Simulation summary

According to optB88-vdW//rev-vdW-DF2, Ir(EtCp)(chd) adsorbed on Ir(211) precovered with 7.7 NH per nm² (1.82 nm² cell, chd: 1,3-cyclohexadiene) (remark: the same calculation in rev-vdW-DF2 missed its lab check on clean surfaces; an adsorbate's ring lies on the surface, and has nearly left its metal) has a binding energy to the surface (negative if bound) of -1.82 eV.
At the RPBE on PBEsol geometries level, N on an interstitial site at the 90° (edge) 1/2⟨110⟩ dislocation in silver (Fm-3m, cubic) (Burgers vector 1/2⟨110⟩, line along ⟨112⟩, glide plane (111), one defect per 9.9 Å of line) (remark: the same calculation in r2SCAN missed its lab check) shows a binding energy to the dislocation (positive = attractive) of 0.24 eV.